| formula | space group | theory | result |
|---|---|---|---|
| Ir2Cu3 | R-3m, rhombohedral | r2SCAN | magnitude of the spin contribution to the iridium magnetic moment in the presence of SOC 0.21 μ_B |
| Ti5WFe4 | P4/mmm, tetragonal | r2SCAN | G-modulus 94.5 GPa; E 246 GPa; ν 0.30; volumetric mass density 8.03 g/cm³; bulk modulus B 204 GPa; elastic anisotropy (universal index) 0.09 |